crystal	space group	case	theory	typical spacing from one vanadium atom to the closest other vanadium atom [Å]	typical separation of V from its nearest Mo neighbour [Å]	typical spacing from one molybdenum atom to the closest other molybdenum atom [Å]
molybdenum	Im3̄m, cubic	V randomly substituted for Mo, 6.0 for every 100 atomic sites of the perfect crystal	PBEsol	3.17	2.66	2.68